DFT results

DD-RSH-CAM with spin-orbit coupling run on CaSc2Te4 [Pnma] finished: computed excess of the least direct gap over the band gap by DD-RSH-CAM = 0.00 eV
DD-RSH-CAM run on K3AlO3 [C2/m] finished: computed excess of the least direct gap over the band gap by DD-RSH-CAM = 0.00 eV